Calculated properties

At the DFT (PBEsol) level, hexagonal Sc3Zn4Si2(10-10) surface [P-62m] (film 5.6 angstroms in thickness) shows an electron work function of 3.5 eV.
At the DFT (PBEsol) level, Ag2GeTe3 [Cc] shows a bulk elastic modulus of 45 GPa.
According to r2SCAN meta-GGA, lead replacing manganese (PbMn) in tetragonal AgCu2MnSe4 [I-42m] (site fraction 1/4) has a lattice parameter a of 5.677 Å, a unit cell dimension c of 11.37 Å, an average distance from the impurity site to the 4 nearest atoms of 2.692 Å and an atomic volume change ΔΩ/Ω_0 of 2.699 %.
According to SevenNet-0 (machine-learned potential), tetragonal YCu4As2(100) surface [P4_2/mnm] (film 3.7 angstroms in thickness) has a surface energy σ of 1.1 J/m².
According to DFT (PBEsol), the (110) surface of LaUAs2 [P4/mmm] (5.9 Å film) has a magnetic moment per atom of 0.7 μ_B/atom.
At the DFT (PBEsol) level, the neutral arsenic self-interstitial (As_i) in triclinic InGa6AsSb6 [P1] (42 atoms per supercell) shows a maximum atomic displacement in the host lattice of 1.487 Å.
According to vdW-DF3-opt2, the (101) surface of Hf4FePt [P4/mcc] (4.2 Å film) (remark: doubtful: it includes the strain energy of another functional's geometry) has a surface energy σ of 2.0 J/m².
At the MACE-MPA-0 (machine-learned potential) level, Ca substituting for Y (14-fold site) in Y6AuAg5 [P2/m] (1 in 12) shows an energy of substitution of 0.0 eV.
At the HSE06 hybrid DFT level, tetragonal CsAgCl2 shows a lattice parameter a of 5.107 Å, a unit cell dimension c of 9.989 Å, a density of 3.973 g/cc, a mean nearest-neighbour (NN) spacing of 2.821 Å and a shortest interatomic distance of 2.537 Å.
According to HSE06 hybrid DFT, a neutral chromium vacancy defect (VCr) (site 1 of 3) in trigonal Cr3HfTi2N6 [P3m1] (relative to the pure elements, supercell of 48 atoms) (remark: doubtful: it includes the strain energy of another functional's geometry) has a defect formation enthalpy ΔH_f of 1.0 eV.
At the r2SCAN meta-GGA level, silicon replacing gallium (SiGa) (5-fold site) in monoclinic SrPtGa3 [C2/c] (site fraction 1/18) shows a DOS within ~0.4 eV of E_F of 0.308 states/eV per atom.
According to r2SCAN+rVV10, the (10-11) surface of Ni3Sn2 [R-3m] (17.6 Å film) (remark: doubtful: it includes the strain energy of another functional's geometry) has a surface energy σ of 1.5 J/m².
At the PBEsol+DMFT level, hexagonal YPd2Si(10-10) surface [P6_3/mmc] (film 11.0 angstroms in thickness) shows a largest screened d-shell local moment in the paramagnetic phase of 0.018 Bohr magnetons, a max. d-shell μ_inst of 0.764 Bohr magnetons and a quasiparticle mass enhancement of 1.011.
At the DFT (PBEsol) level, a neutral scandium vacancy defect (VSc) in rhombohedral Sc2SbTe [R-3m] (relative to the pure elements, supercell of 28 atoms) shows a defect formation enthalpy ΔH_f of 1.5 eV.
At the PET-OMat-S (machine-learned potential) level, orthorhombic PbSrHfS4 [Cmmm] shows a ΔH_f of -1.3 eV/atom.
At the r2SCAN meta-GGA level, a neutral Al-on-Ga antisite (site 2 of 3) in Ga3Al3PSb5 [Pmm2] (24-atom cell) shows an average outward movement of the atoms coordinating the defect site of -0.001 Å and a maximum atomic displacement in the host lattice of 0.018 Å.
At the r2SCAN meta-GGA level, aluminum replacing indium (AlIn) (site 2 of 4) in triclinic In4Ga3P3Sb4 [P1] (site fraction 1/8) shows a lattice parameter a of 4.286 Å, a b of 9.574 Å, a unit cell dimension c of 10.50 Å, an average distance from the impurity site to the 4 nearest atoms of 2.646 Å and an atomic volume change ΔΩ/Ω_0 of -1.275 %.
At the r2SCAN meta-GGA level, Sb substituting for Ca in CaTi2O4 [Cmcm] (1 in 6) shows a DOS within ~0.4 eV of E_F of 0.430 states/eV per atom.
According to HSEsol, tetragonal CsPb2F5 [I4/mmm] has a theoretical E_g (direct) of 4.815 eV.
At the DFT (PBEsol) level, neutral antisite rhodium on the germanium sublattice (RhGe) (9-fold site) in hexagonal ZrRh6Ge4 [P-6m2] (relative to the pure elements, supercell of 33 atoms) shows a defect formation enthalpy ΔH_f of 4.3 eV.
At the optB86b-vdW level, tetragonal InAl2As2Sb(100) surface [I-4m2] (film 10.6 angstroms in thickness) shows an ionization potential of 5.0 eV.
According to HSE06 hybrid DFT, trigonal Pt3GeBi5(10-10) surface [P31m] (film 5.7 angstroms in thickness) (remark: doubtful) has a DOS within ~0.2 eV of E_F of 0.543 states/eV per atom.
At the MACE-MPA-0 (machine-learned potential) level, rhombohedral BaPdZn2 [R3m] (remark: without LO-TO splitting) shows a highest Γ-point phonon frequency of 172 cm^-1.
At the DFT (PBEsol) level, the (110) surface of Fe5Co3Pt2 [P4/mmm] (7.7 Å film) (remark: doubtful) shows a spin polarisation of the electronic states near the Fermi level of -47.35 %.